DFT results

amorphous InGaZnO₄ with a low mass density of 4.75 g cm⁻³, O atom (bonded to 1 In, 1 Ga and 1 Zn; 3.34 Å from the defect) at interstitial H (charge +1; as a hydroxyl; nearest metals Zn at 2.6 Å, Zn at 2.6 Å and In at 3.1 Å) by r²SCAN (remark: not checked against measurements; a learned potential made the glass; without the cell's charged background, about 0.2 eV higher per unit of positive charge; with the core hole its sign may differ) -> initial-state O 1s core-level binding energy shift relative to the O average in the defect-free film -0.10 eV, O 1s BE shift (initial state only, same atom, defective minus pristine) 0.17 eV